First-principles data

formula & system & functional & remark & average vibrational quantum for hole capture by a center of charge -1 [meV] \\
\hline
zinc-blende GeSi & Sr-on-Si substitution & hybrid DFT (HSE06) & not converged with the cell's size; a charge may not be stable; unreliable, as a larger cell changes the relaxation energy greatly & 20 \\